Computed values

compound, space group, functional, remark, electron band mass [m₀]
Cs3RbLi2Sb2, Pm, DFT (r2SCAN), -, 0.22
LiO₂Ta, P6₃/mmc, DFT (r2SCAN), doubtful, 1.63